DFT results

HSE06 predicts that N_{O}-H_{i} in cubic yttria in Ia-3 (charge +1, spin 1/2, about C1 symmetry, nucleus: H with 1 N at 1.04 Å and 3 Y at 2.43 to 2.66 Å, part of the defect, 1.04 Å from the atom with the most spin) (remark: this charge is never the stable one) has a ¹H A-tensor principal component of least magnitude of 3.99 MHz, a middle principal ¹H HFC value by magnitude of -49.6 MHz and a ¹H HFC A_zz (principal value of largest magnitude) of -90.3 MHz.
HSE06 gives Hf_{Al}-H_{i} in θ-aluminum oxide (charge +1, spin 1/2, on the Al site with 6 O at a mean 1.93 Å, about Cs symmetry, nucleus: H with 1 O at 1.09 Å and 1 Hf at 2.48 Å, part of the defect and with the most spin) (remark: this charge is never the stable one) a ¹H A-tensor principal component of least magnitude of 101 MHz, a middle principal ¹H HFC value by magnitude of 109 MHz and a ¹H HFC A_zz (principal value of largest magnitude) of 184 MHz.